Simulation summary

| compound | symmetry | system | method | remark | result |
|---|---|---|---|---|---|
| WFeB | Pnma | - | r2SCAN | - | magnetic moment per atom 0.00 μB per atom |
| monoclinic Ir$_{2}$Si$_{3}$ | C2/m, no. 12 | - | r2SCAN | - | magnetic moment per atom 0.00 μB per atom |
| hexagonal Ni$_{3}$Sn | - | - | r2SCAN | - | excess of occupied over unoccupied states in the immediate vicinity of E$_{F}$ 21 %; DOS on the side of E$_{F}$ with fewer states 0.52 per eV per atom |
| hexagonal BiCoGaO$_{6}$ | P6$_{3}$22, no. 182 | - | r²SCAN+U+rVV10 | - | density ρ 7.47 g/cm³; signed distance to the hull of all other phases (positive above) 180 meV/atom; electronic density of states at the Fermi level N(E$_{F}$) 0.02 per eV per atom |
| triclinic CrWF$_{7}$ | P$\bar{1}$, no. 2 | - | r²SCAN+U+rVV10 | the magnetic order is undecided | magnetic moment per atom 0.31 μB per atom |
| monoclinic BaGe$_{2}$NbN$_{5}$ | P2$_{1}$/c, no. 14 | - | r²SCAN+rVV10 | - | magnetic moment per atom 0.00 μB per atom |
| Sb4As2Te3 | Cm | no spin | r²SCAN+rVV10 | - | density ρ 6.36 g/cm³; E$_{coh}$ per atom 2.83 eV atom⁻¹; electronic density of states at the Fermi level N(E$_{F}$) 0.048 per eV per atom |
| orthorhombic TaMn$_{2}$B$_{4}$ | Immm, no. 71 | - | r2SCAN | - | density ρ 8.98 g/cm³; signed distance to the hull of all other phases (positive above) -13 meV/atom; E$_{coh}$ per atom 6.17 eV atom⁻¹; electronic density of states at the Fermi level N(E$_{F}$) 0.24 per eV per atom |